Calculated properties

With r2SCAN+D3(BJ), we obtain for LiNaK2SSe [Pmm2] a calculated smallest direct gap of 3.248 eV.

Calculations on Si7Ge9 [P3m1] with HSE06 yield a calculated smallest direct gap of 0.929 eV.